Calculated properties

ferric antimonate (I4₁md, No. 109), on the lattice of FeBiO4
functional: r²SCAN
remark: doubtful: two programs disagree under PBEsol
average distance from the Sb site to its 6 nearest neighbors: 2.071 Å

Co₄Ga (I4/m, No. 87), spins alternating (001) planes
functional: GGA-PBEsol
a-axis length: 5.501 Å
c-axis lattice parameter: 3.477 Å
crystal density: 9.640 g/cc
average nearest-neighbor distance: 2.391 Å

Sn₂VSe₄Te₂ (P3m1, No. 156)
functional: rev-vdW-DF2
remark: doubtful: it relaxed to a cell whose proportions differ from the given one's by over 8%
mean atomic volume: 25.5 A^3/atom

Co₂NiAl₂ (R3m, No. 160)
functional: RPA@PBEsol
remark: doubtful: it includes the strain energy of another functional's geometry
ΔHf: -0.29 eV/atom

LaInBi2 (P6/mmm)
functional: r²SCAN
mean atomic volume: 32.4 A^3/atom

Nb3W2Mo3 (Immm)
functional: MACE-MPA-0 (machine-learned potential)
ΔHf: -0.10 eV/atom

IrTi7 (P2/m)
functional: r²SCAN
crystal density: 6.665 g/cc
average nearest-neighbor distance: 2.729 Å
a-axis length: 4.653 Å
b: 3.056 Å
c-axis lattice parameter: 9.291 Å
lattice parameter β (conventional cell): 96.05 deg

Nb₂Pt (I4/mcm, No. 140)
functional: LDA
density of states N(E) averaged over approximately EF ± 0.2 eV: 0.954 states/eV per atom